Within HSE06 on r2SCAN geometries, an O atom (bonded to 1 In, 1 Ga and 2 Zn at 1.93 to 2.24 Å) in InGaZnO4 (amorphous) (sample 6, generated by quenching, no defect introduced) (remark: such values missed their lab check; a learned potential made the glass) is found to have a ¹⁷O quadrupolar coupling constant C_Q of -1.15 MHz. Within DD-r2SCAN, a Zn substitutional on Si (Zn_Si) in β-silicon nitride (minimum-energy configuration at every charge state) (remark: not checked against measurements) is found to have an algebraically smallest eigenvalue of Pij, the elastic dipole tensor, in the -2 charge state with EF at the valence-band edge (positive if the crystal expands) of 11.4 eV, an elastic dipole P_mid (intermediate eigenvalue, positive for outward expansion of the crystal), charge -2, EF = VBM of 17.1 eV and a P_max(q = -2, EF = E_VBM), largest eigenvalue of the elastic dipole tensor (positive = expansion) of 18.1 eV. Within PBEsol + Boltzmann transport with a constant relaxation time, blue gold (AuIn2) (after r2SCAN structural relaxation) (remark: the same calculation in r2SCAN missed its lab check on Hall coefficients for a constant mean free path) is found to have an ordinary low-field Hall coefficient RH at 295 K (negative for electrons) of 0.752 ×10⁻¹⁰ m³/C. In2O3 (Ia-3) with Hf on 6.25% of the In sites (1.9×10²¹ cm⁻³) (periodic array of neutral dopants, site beside 6 O, at the undoped r2SCAN lattice, site symmetry 2, no spin-orbit coupling) was studied in HSE06 on r2SCAN geometries (remark: this method missed its lab check; another form is close in energy, and other methods may prefer it), where its Burstein–Moss shift ΔEBM (undoped host, rigid bands, same electron concentration) equals 1.735 eV, its optical effective mass m*_opt from rigidly filling the undoped host's conduction band with as many electrons equals 0.440 m_0 and its unscreened free-carrier plasma energy from rigid filling of the undoped host's conduction bands to the same electron concentration equals 2.45 eV. Within RPBE, the C interstitial at the asymmetric Σ75 (3 -4 0)/(2 -11 10) GB (θ = 52.2°) in CsCl-structured RuAl (site 65 of 125, sorted from most to least stable with an ML potential, 0.75 solute atoms nm⁻²) (remark: not checked against measurements) is found to have a ΔE_seg relative to the lowest-energy bulk site in RuAl (negative values favor segregation) of 0.18 eV. the first transition state in the aqueous cleavage of the Si-Si bond of Si(SiH3)(OH)2-SiH3 (a cluster model of silicon) by OH⁻ (3 further explicit waters, etchant at 1 mol/L, associative path; at this point: Si-O forms) was studied in ωB97M-V/SMD//B3LYP-D4, where its Wiberg bond order (WBO) of the silicon–silicon bond to the leaving group equals 0.92, its central Si atomic charge (IAO) equals 1.08 e, its IAO atomic charge on the departing Si atom equals 0.31 e and its WBI of the forming Si–O bond equals 0.15. Within r2SCAN-D4//ωB97X-D3(BJ), Cl-atom loss on electron ionization of gaseous SnCl3(O2CH) (products: SnCl2(O2CH)⁺ + Cl + 2 e⁻) (remark: not checked against measurements) is found to have an Eth (thermochemical, 0 K) of 11.47 eV. Ir(CH2CHCHCH2)* → Ir* + CH2CHCHCH2* on the Ir(211) surface was studied in RPBE//rev-vdW-DF2 (remark: this method puts whole depositions too far uphill), where its ΔEr (each adsorbed species calculated separately) equals -0.04 eV.